## AgAuHg2Te2I2 in Pmc21
PBEsol results
m<sub>h</sub>* (harmonic average over directions): 0.249 m_e

## Sn<sub>2</sub>ZnCdO<sub>6</sub> in R3
AM05 results
m<sub>h</sub>* (harmonic average over directions): 2.537 m_e

## Li3LaCSe in P3m1
PBEsol results
m<sub>h</sub>* (harmonic average over directions): 1.087 m_e

## Mg₄AsBr₅ in No. 189
LDA results
m<sub>h</sub>* (harmonic average over directions): 1.504 m_e
Hill-averaged shear modulus G<sub>H</sub>: 8.44 GPa
isotropic Young's modulus in the Voigt–Reuss–Hill (VRH) scheme: 23.48 GPa
single-crystal elastic constant C11: 46.13 GPa
single-crystal elastic constant C12: 42.77 GPa
single-crystal elastic constant C13: 13.49 GPa